Relaxed structures from a DFT study of Mg on Si's site in SiC (P63mc); 4H polytype

They can include metastable forms, forms that only their symmetry keeps from distorting, and reference structures, such as a clean host or a free molecule. Many lattices were held, and may come from another functional. Learned potentials proposed many of the starting structures, and made any amorphous part.

A supercell with the defect (48 C, 1 Mg and 47 Si atoms, net moment 2 μB), relaxed in r2SCAN:
96
Lattice="9.2337 5.3311 0 -9.2337 5.3311 0 0 5.3311 10.0772" pbc="T T T"
Si -1.54 2.7 0.012
Si 1.537 2.67 -0.001
Si -9.207 5.324 0.014
Si -6.163 5.333 0.007
Si -3.082 5.332 -0.001
Si -0.004 5.337 0.007
Si -4.646 7.981 0.01
Si -1.519 7.977 0.015
Si 1.541 7.996 -0.001
C -1.539 2.668 1.895
C 1.539 2.665 1.888
C -6.155 5.33 1.893
C -3.078 5.331 1.889
C 0.001 5.329 1.894
C 3.082 5.329 1.886
C -4.619 7.995 1.895
C -1.534 7.994 1.9
C 1.54 7.995 1.889
C 4.62 7.993 1.888
C 0.004 10.659 1.897
C 6.173 5.321 2.06
Si 0.002 1.776 2.52
Si -4.614 4.438 2.519
Si -1.539 4.444 2.524
Si 1.545 4.442 2.518
Si 4.628 4.447 2.53
Si -6.157 7.107 2.524
Si -3.077 7.106 2.522
Si 0.005 7.106 2.525
Si 3.083 7.104 2.516
Si 6.158 7.095 2.532
Si -1.539 9.775 2.549
Si 1.541 9.769 2.524
C -1.537 4.445 4.417
C 1.542 4.438 4.411
C -6.156 7.105 4.414
C -3.076 7.109 4.417
C 0.004 7.104 4.416
C 3.078 7.105 4.41
C 6.159 7.123 4.433
C -4.626 9.77 4.429
C -1.519 9.766 4.44
C 1.541 9.769 4.412
C 4.619 9.775 4.414
C 0.004 12.436 4.413
Si -3.078 5.332 5.041
Si 0.006 5.328 5.03
Si 3.076 5.331 5.039
Si -7.692 7.995 5.038
Si -4.619 8.001 5.036
Si -1.534 7.998 5.038
Si 1.541 7.995 5.037
Si 4.614 7.999 5.032
Si 7.7 7.998 5.035
Si -3.075 10.664 5.028
Si 0.007 10.659 5.045
Si 3.076 10.66 5.031
C 0.01 5.325 6.914
C -4.616 8.008 6.911
C -1.541 8.005 6.917
C 1.535 7.996 6.926
C 4.603 7.993 6.914
C -6.16 10.664 6.925
C -3.078 10.666 6.925
C 0.002 10.665 6.929
C 3.068 10.656 6.908
C 6.152 10.664 6.948
C -1.527 13.324 6.918
C 1.542 13.327 6.927
Si -1.519 6.233 7.532
Si 6.152 8.86 7.53
Si 1.539 6.222 7.555
Si -6.155 8.89 7.556
Si -3.082 8.889 7.55
Si -0.002 8.889 7.553
Si 3.073 8.889 7.551
Si -1.539 11.549 7.555
Si -4.621 11.55 7.551
Si 1.538 11.551 7.558
Si 4.582 11.571 7.555
Si 0.003 14.216 7.554
C -1.339 6.337 9.376
C 6.154 8.654 9.375
C -3.084 8.891 9.448
C 0.007 8.903 9.45
C 3.071 8.89 9.448
C -4.628 11.536 9.448
C 4.453 11.648 9.372
C 1.554 6.23 9.451
C -6.167 8.909 9.451
C -1.538 11.533 9.453
C 1.515 11.551 9.452
C -0.001 14.218 9.453
Si -4.634 8.002 10.068
Si 3.067 10.677 10.068
Mg 6.137 10.674 10.058

A supercell with the defect (80 C, 1 Mg and 79 Si atoms, net moment 2 μB), relaxed in r2SCAN:
160
Lattice="-6.1558 10.6622 0 7.6948 -2.6655 -10.0772 -12.3116 -5.3311 0" pbc="T T T"
Si -6.15 -5.302 -10.062
Si -3.076 -5.331 -10.074
Si -7.694 -2.661 -10.076
Si -4.619 -2.652 -10.072
Si -1.553 -2.67 -10.075
Si 1.514 -2.67 -10.074
Si -9.229 0 -10.076
Si -6.157 -0.002 -10.075
Si 3.078 0.018 -10.066
Si -10.743 2.656 -10.063
Si -7.682 2.66 -10.073
Si -4.623 2.655 -10.074
Si -1.54 2.665 -10.076
Si 1.55 2.672 -10.069
Si -3.088 5.313 -10.076
Si 0.012 5.322 -10.07
C -6.157 -5.328 -8.18
C -3.078 -5.331 -8.188
C -7.696 -2.665 -8.188
C -4.618 -2.662 -8.186
C -1.541 -2.666 -8.188
C 1.541 -2.666 -8.189
C -9.234 0.002 -8.188
C -6.157 0 -8.187
C -3.078 0.001 -8.19
C 0.001 0.001 -8.19
C 3.081 0.002 -8.183
C -10.771 2.665 -8.18
C -7.693 2.665 -8.187
C -4.618 2.665 -8.188
C -1.538 2.669 -8.189
C 1.542 2.668 -8.186
C -6.156 5.332 -8.192
C -3.077 5.336 -8.189
C 0.001 5.336 -8.184
C 4.622 -2.658 -8.022
Si -4.619 -6.219 -7.554
Si -6.158 -3.553 -7.555
Si -3.079 -3.554 -7.558
Si 0.003 -3.553 -7.561
Si -7.698 -0.889 -7.559
Si -4.617 -0.886 -7.558
Si -1.54 -0.888 -7.561
Si 1.542 -0.89 -7.56
Si -9.234 1.778 -7.553
Si -6.156 1.777 -7.557
Si -3.077 1.778 -7.561
Si 0.001 1.779 -7.561
Si 3.078 1.776 -7.553
Si -7.694 4.443 -7.558
Si -4.615 4.447 -7.561
Si -1.539 4.45 -7.56
Si 1.536 4.447 -7.554
Si 4.618 -0.902 -7.531
Si -3.062 7.119 -7.541
Si -0.013 7.12 -7.532
C -9.237 -3.552 -5.66
C -6.16 -3.552 -5.665
C -3.08 -3.554 -5.666
C -10.774 -0.89 -5.66
C -7.7 -0.891 -5.668
C -4.617 -0.887 -5.664
C -1.54 -0.888 -5.667
C 1.543 -0.891 -5.665
C -9.231 1.777 -5.659
C -6.156 1.777 -5.665
C -3.078 1.778 -5.666
C -0.001 1.777 -5.667
C -10.775 4.443 -5.658
C -7.695 4.443 -5.663
C -4.618 4.445 -5.669
C -1.54 4.449 -5.665
C -6.155 7.107 -5.669
C -7.695 -6.2 -5.634
C -12.295 1.77 -5.635
C -3.092 7.101 -5.64
Si -1.535 -2.668 -5.051
Si -6.162 -0.003 -5.05
Si 0.005 -0.004 -5.052
Si -4.616 2.671 -5.052
Si -1.539 2.673 -5.051
Si -9.232 -5.328 -5.031
Si -6.157 -5.327 -5.03
Si -7.698 -2.666 -5.04
Si -4.622 -2.667 -5.049
Si -12.309 0.002 -5.032
Si -9.236 -0.001 -5.04
Si -3.077 0.001 -5.041
Si -10.769 2.664 -5.029
Si -7.693 2.666 -5.039
Si 1.537 2.666 -5.039
Si -9.235 5.331 -5.04
Si -6.155 5.332 -5.044
Si -3.081 5.333 -5.035
Si -4.617 7.994 -5.035
Si -1.538 7.998 -5.046
C -7.699 -2.668 -3.151
C -4.629 -2.673 -3.17
C -9.238 -0.002 -3.151
C -6.169 -0.008 -3.171
C 0.01 -0.008 -3.167
C -4.615 2.677 -3.17
C -1.539 2.677 -3.167
C -6.154 5.332 -3.155
C -7.683 7.991 -3.171
C -9.235 -5.332 -3.144
C -10.776 -2.668 -3.149
C -12.313 -0.002 -3.144
C -3.08 -0.002 -3.132
C -13.85 2.664 -3.148
C -10.768 2.667 -3.142
C -7.693 2.665 -3.149
C -12.31 5.33 -3.144
C -9.233 5.331 -3.149
C -3.078 5.328 -3.145
C -4.617 7.996 -3.146
Si -10.77 -4.445 -2.52
Si -7.694 -4.445 -2.518
Si -12.311 -1.776 -2.519
Si -9.236 -1.779 -2.52
Si -6.158 -1.78 -2.528
Si -3.079 -1.813 -2.539
Si -13.851 0.889 -2.519
Si -10.774 0.888 -2.518
Si -7.7 0.886 -2.523
Si -4.647 0.902 -2.544
Si -1.515 0.901 -2.549
Si -15.387 3.552 -2.519
Si -12.312 3.551 -2.518
Si -9.231 3.554 -2.517
Si -6.154 3.555 -2.524
Si -3.077 3.554 -2.524
Si -10.774 6.216 -2.519
Si -7.692 6.218 -2.524
Si -4.615 6.219 -2.52
Si -6.154 8.883 -2.525
C -4.805 0.998 -0.711
C -1.336 1.006 -0.709
C -9.231 8.672 -0.711
C -10.747 -4.442 -0.625
C -12.298 -1.758 -0.623
C -9.235 -1.778 -0.625
C -6.158 -1.78 -0.632
C -13.852 0.889 -0.622
C -10.776 0.891 -0.624
C -7.722 0.887 -0.627
C -12.314 3.547 -0.623
C -15.386 3.553 -0.622
C -9.234 3.553 -0.623
C -6.165 3.569 -0.628
C -3.076 3.558 -0.626
C -13.846 6.218 -0.624
C -10.784 6.196 -0.625
C -7.684 6.2 -0.628
C -4.613 6.222 -0.624
C -6.151 8.883 -0.627
Si -7.697 -2.668 -0.001
Mg -3.081 -0.005 -0.009
Si -10.774 2.667 0
Si -7.697 2.665 0.001

A supercell with the defect (48 C, 1 Mg and 47 Si atoms, net moment 2 μB), relaxed in HSE06:
96
Lattice="9.2337 5.3311 0 -9.2337 5.3311 0 0 5.3311 10.0772" pbc="T T T"
Si -1.541 2.709 0.015
Si -6.162 5.333 0.006
Si -3.084 5.332 -0.001
Si -0.003 5.337 0.006
Si -4.654 7.977 0.013
Si -1.511 7.973 0.019
Si 0.035 10.65 0.019
C -1.54 2.667 1.897
C 1.539 2.664 1.888
C -6.155 5.33 1.894
C -3.078 5.331 1.89
C 0.001 5.329 1.894
C 3.083 5.329 1.886
C -4.62 7.996 1.896
C -1.533 7.994 1.901
C 1.541 7.994 1.889
C 4.62 7.993 1.888
C 0.005 10.658 1.899
C 6.174 5.32 2.058
Si 0.002 1.776 2.52
Si -4.614 4.437 2.519
Si -1.539 4.444 2.525
Si 1.546 4.442 2.517
Si 4.629 4.449 2.533
Si -6.157 7.107 2.525
Si -3.078 7.107 2.522
Si 0.006 7.105 2.526
Si 3.083 7.103 2.516
Si 6.158 7.094 2.535
Si 1.543 9.769 2.525
Si -1.538 9.775 2.551
C -1.537 4.445 4.417
C 1.542 4.438 4.411
C -6.156 7.105 4.414
C -3.077 7.109 4.418
C 0.004 7.104 4.416
C 3.077 7.105 4.41
C 6.158 7.123 4.433
C -4.627 9.77 4.429
C -1.518 9.766 4.441
C 1.541 9.769 4.413
C 4.619 9.775 4.414
C 0.004 12.436 4.413
Si -3.078 5.332 5.04
Si 0.007 5.327 5.028
Si 3.076 5.33 5.039
Si -7.693 7.995 5.038
Si -4.62 8.002 5.036
Si -1.534 7.999 5.037
Si 1.541 7.995 5.037
Si 4.613 7.998 5.031
Si 7.7 7.998 5.033
Si -3.075 10.664 5.027
Si 0.007 10.659 5.045
Si 3.075 10.66 5.031
C 0.01 5.325 6.913
C -4.617 8.008 6.912
C -1.541 8.006 6.917
C 1.535 7.997 6.927
C 4.601 7.993 6.914
C -6.16 10.665 6.926
C -3.079 10.666 6.925
C 0.002 10.666 6.93
C 3.067 10.657 6.908
C 6.151 10.664 6.949
C -1.527 13.324 6.917
C 1.541 13.328 6.928
Si -1.52 6.234 7.52
Si 6.151 8.86 7.518
Si 1.539 6.223 7.555
Si -6.155 8.89 7.557
Si -3.083 8.89 7.55
Si -0.002 8.89 7.552
Si 3.072 8.89 7.551
Si -1.54 11.549 7.554
Si -4.621 11.55 7.55
Si 1.538 11.551 7.559
Si 4.581 11.572 7.554
Si 0.003 14.216 7.553
C -1.326 6.345 9.371
C 6.154 8.64 9.369
C -3.085 8.892 9.448
C 0.006 8.903 9.45
C 3.07 8.891 9.449
C -4.629 11.537 9.448
C 4.454 11.647 9.371
C 1.553 6.231 9.451
C -6.168 8.91 9.452
C -1.54 11.534 9.453
C 1.513 11.551 9.453
C -0.001 14.218 9.453
Si -4.636 8.002 10.067
Si 1.536 8.002 10.076
Si 3.065 10.679 10.067
Mg 6.134 10.675 10.063
Si 1.544 13.326 10.076

A supercell with the defect (48 C, 1 Mg and 47 Si atoms, net moment 2 μB), relaxed in PBEsol:
96
Lattice="9.2337 5.3311 0 -9.2337 5.3311 0 0 5.3311 10.0772" pbc="T T T"
Si -1.539 2.692 0.007
Si -9.215 5.329 0.009
Si -6.163 5.335 0.008
Si -0.004 5.336 0.009
Si -4.639 7.984 0.006
Si -1.527 7.982 0.011
Si 1.54 7.997 -0.001
C -1.539 2.669 1.895
C 1.539 2.664 1.888
C -6.155 5.329 1.893
C -3.078 5.331 1.889
C 0.001 5.33 1.895
C 3.082 5.328 1.887
C -4.62 7.994 1.895
C -1.534 7.994 1.899
C 1.541 7.994 1.888
C 4.62 7.994 1.888
C 0.004 10.659 1.896
C 6.17 5.321 2.069
Si 0.001 1.775 2.52
Si -4.614 4.439 2.519
Si -1.539 4.444 2.524
Si 1.544 4.441 2.518
Si 4.625 4.445 2.531
Si -6.157 7.106 2.523
Si -3.077 7.107 2.521
Si 0.004 7.106 2.525
Si 3.082 7.104 2.516
Si 6.159 7.099 2.533
Si -1.537 9.773 2.549
Si 1.54 9.77 2.523
C -1.537 4.445 4.416
C 1.542 4.438 4.411
C -6.155 7.105 4.413
C -3.076 7.108 4.416
C 0.004 7.104 4.416
C 3.078 7.105 4.41
C 6.159 7.125 4.434
C -4.627 9.77 4.43
C -1.517 9.766 4.442
C 1.541 9.768 4.411
C 4.619 9.775 4.412
C 0.004 12.436 4.413
Si -3.077 5.332 5.041
Si 0.005 5.328 5.03
Si 3.076 5.331 5.039
Si -7.692 7.995 5.038
Si -4.618 8 5.034
Si -1.534 7.996 5.039
Si 1.54 7.995 5.037
Si 4.613 8 5.032
Si 7.701 8 5.035
Si -3.074 10.665 5.025
Si 0.008 10.66 5.046
Si 3.076 10.659 5.029
C 0.009 5.324 6.913
C -4.615 8.008 6.91
C -1.541 8.005 6.917
C 1.535 7.995 6.927
C 4.602 7.993 6.913
C -6.16 10.664 6.925
C -3.078 10.667 6.923
C 0.003 10.665 6.931
C 3.068 10.655 6.906
C 6.152 10.663 6.944
C -1.526 13.325 6.918
C 1.543 13.326 6.927
Si -1.519 6.232 7.542
Si -3.08 8.89 7.55
Si 6.153 8.86 7.539
Si 4.585 11.57 7.549
Si 1.537 6.221 7.558
Si -6.153 8.889 7.556
Si -0.002 8.888 7.555
Si 3.073 8.888 7.552
Si 1.541 11.55 7.559
Si -4.619 11.551 7.552
Si -1.539 11.55 7.557
Si 0.003 14.216 7.555
C -1.352 6.332 9.379
C 6.153 8.667 9.378
C -3.082 8.893 9.446
C 3.071 8.887 9.448
C -4.628 11.535 9.448
C 4.446 11.652 9.369
C 1.555 6.227 9.452
C -6.166 8.908 9.45
C 0.009 8.905 9.45
C -1.535 11.533 9.453
C 1.519 11.55 9.452
C 0 14.217 9.452
Si -4.631 8.007 10.07
Si 1.536 7.999 10.076
Si -3.081 10.666 10.076
Si 3.066 10.67 10.071
Mg 6.139 10.672 10.061

A supercell with the defect (48 C, 1 Mg and 47 Si atoms, net moment 2 μB), relaxed in RPBE:
96
Lattice="9.2337 5.3311 0 -9.2337 5.3311 0 0 5.3311 10.0772" pbc="T T T"
Si -1.54 2.694 0.008
Si -9.214 5.328 0.01
Si -6.162 5.335 0.008
Si -0.004 5.336 0.008
Si -4.641 7.983 0.007
Si -1.525 7.981 0.012
Si 1.54 7.997 -0.001
C -1.539 2.668 1.895
C 1.539 2.664 1.888
C -6.155 5.329 1.894
C -3.078 5.331 1.889
C 0.001 5.329 1.895
C 3.082 5.328 1.887
C -4.62 7.994 1.895
C -1.535 7.994 1.899
C 1.541 7.994 1.889
C 4.62 7.993 1.888
C 0.003 10.659 1.896
C 6.17 5.321 2.066
Si 0.001 1.775 2.52
Si -4.614 4.438 2.519
Si -1.539 4.444 2.524
Si 1.544 4.441 2.518
Si 4.626 4.445 2.532
Si -6.157 7.106 2.523
Si -3.077 7.107 2.522
Si 0.004 7.106 2.525
Si 3.082 7.104 2.516
Si 6.159 7.098 2.534
Si -1.538 9.774 2.55
Si 1.54 9.77 2.523
C -1.537 4.445 4.416
C 1.542 4.438 4.411
C -6.155 7.105 4.413
C -3.076 7.108 4.416
C 0.004 7.104 4.415
C 3.078 7.105 4.41
C 6.159 7.125 4.434
C -4.627 9.77 4.43
C -1.518 9.766 4.441
C 1.541 9.768 4.411
C 4.619 9.775 4.413
C 0.004 12.436 4.413
Si -3.077 5.332 5.041
Si 0.005 5.328 5.03
Si 3.076 5.331 5.039
Si -7.692 7.995 5.038
Si -4.618 8 5.034
Si -1.534 7.996 5.039
Si 1.541 7.995 5.037
Si 4.613 8 5.032
Si 7.7 8 5.035
Si -3.074 10.665 5.025
Si 0.008 10.66 5.046
Si 3.076 10.659 5.029
C 0.009 5.324 6.914
C -4.615 8.008 6.91
C -1.542 8.005 6.917
C 1.535 7.996 6.927
C 4.602 7.994 6.914
C -6.16 10.664 6.926
C -3.078 10.667 6.923
C 0.003 10.665 6.931
C 3.068 10.655 6.907
C 6.152 10.663 6.946
C -1.526 13.325 6.918
C 1.543 13.326 6.928
Si -1.519 6.233 7.539
Si -3.081 8.89 7.55
Si 6.153 8.86 7.537
Si 4.585 11.57 7.549
Si 1.538 6.222 7.557
Si -6.153 8.889 7.556
Si -0.002 8.888 7.555
Si 3.073 8.888 7.552
Si -4.619 11.551 7.552
Si -1.539 11.55 7.556
Si 1.54 11.55 7.559
Si 0.003 14.216 7.555
C -1.35 6.333 9.378
C 6.153 8.666 9.378
C -3.082 8.893 9.447
C 0.008 8.904 9.45
C 3.071 8.888 9.448
C -4.628 11.535 9.448
C 4.448 11.651 9.369
C 1.555 6.228 9.451
C -6.166 8.908 9.45
C -1.535 11.533 9.453
C 1.518 11.55 9.452
C -0.001 14.217 9.452
Si -4.631 8.007 10.07
Si 1.536 7.999 10.076
Si -3.081 10.665 10.076
Si 3.065 10.671 10.071
Mg 6.14 10.672 10.062
